| Formula | Space group | System | Method | Result |
|---|---|---|---|---|
| AgAuS2 | P21/c | neutral S vacancy (site 1 of 2), 32-atom cell, from the pure elements | DFT (PBEsol) | E_f 1.68 eV |
| AuNi3Zn2 | P4/mmm | (110) face, 7.9 Å film | DFT (PBEsol) | computed band gap 0.00 eV |